Task: estimate the ωB97X-D3(BJ) result for gaseous AsHF2⁻ (doublet, anion of: difluoroarsine).
Answer: internuclear separation R(As–H) 1.525 Å, As–F distance (center to ligand) 1.960 Å, θ(F–As–F) 168 degrees and F-As-H bond angle 84 degrees

Task: estimate the ωB97X-D3(BJ) result for gaseous AsH(iPr) (name: hydrido(isopropyl)arsenic).
Answer: As–H distance (center to ligand) 1.526 Å, As–C distance (center to ligand) 1.972 Å and C-As-H bond angle 93 degrees

Q: What does ωB97X-D3(BJ) give for gaseous AsH2(SiMe3)⁺ (doublet, cation of: (trimethylsilyl)arsine)?
A: The As–H distance (center to ligand) is 1.502 Å, the internuclear separation R(As–Si) is 2.456 Å, the θ(H–As–H) is 102 degrees and the H-As-Si bond angle is 119 degrees.

Task: estimate the PBE0-D3(BJ) result for gaseous AsH2(hmds) (hmds: bis(trimethylsilyl)amido).
Answer: As-L bond length (L bound through H) 1.527 Å, As-L bond length (L bound through N) 1.860 Å, q_IAO of the central As 0.39 e and atoms-in-molecules (AIM) charge of the central As atom 1.07 e

Q: What does ωB97X-D3(BJ) give for gaseous AsH2(iPr)⁺ (doublet, cation of: isopropylarsine)?
A: The As–H distance (center to ligand) is 1.502 Å, the As–C distance (center to ligand) is 1.948 Å, the minimum bond angle θ(C–As–H) is 111 degrees, the maximum bond angle θ(C-As-H) is 113 degrees and the θ(H–As–H) is 106 degrees.

Q: What does PBE0-D3(BJ) give for gaseous AsH2Br?
A: The As-L bond length (L bound through H) is 1.522 Å, the As-L bond length (L bound through Br) is 2.345 Å, the q_IAO of the central As is 0.26 e and the atoms-in-molecules (AIM) charge of the central As atom is 0.91 e.

Task: estimate the ωB97X-D3(BJ) result for gaseous AsH(SiH3) (name: hydrido(silyl)arsenic).
Answer: As–H distance (center to ligand) 1.522 Å, internuclear separation R(As–Si) 2.343 Å and H-As-Si bond angle 91 degrees

Task: estimate the ωB97X-D3(BJ) result for gaseous AsH(OH) (name: hydrido(hydroxo)arsenic).
Answer: As–H distance (center to ligand) 1.522 Å, internuclear separation R(As–O) 1.792 Å and H-As-O bond angle 92 degrees

Task: estimate the ωB97X-D3(BJ) result for gaseous AsH2I (name: iodoarsine).
Answer: As–H distance (center to ligand) 1.517 Å, internuclear separation R(As–I) 2.524 Å, θ(H–As–H) 92 degrees and H-As-I bond angle 95 degrees

Task: estimate the ωB97X-D3(BJ) result for gaseous AsHEt⁻ (singlet, anion of: ethylhydridoarsenic).
Answer: As–H distance (center to ligand) 1.538 Å, As–C distance (center to ligand) 2.004 Å and C-As-H bond angle 94 degrees

Task: estimate the ωB97X-D3(BJ) result for gaseous AsH2Ph (name: phenylarsine).
Answer: As–H distance (center to ligand) 1.520 Å, As–C distance (center to ligand) 1.950 Å, C-As-H bond angle 96 degrees and θ(H–As–H) 92 degrees

Q: What does ωB97X-D3(BJ) give for gaseous AsH(iPr)⁻ (singlet, anion of: hydrido(isopropyl)arsenic)?
A: The As–H distance (center to ligand) is 1.539 Å, the As–C distance (center to ligand) is 2.007 Å and the C-As-H bond angle is 93 degrees.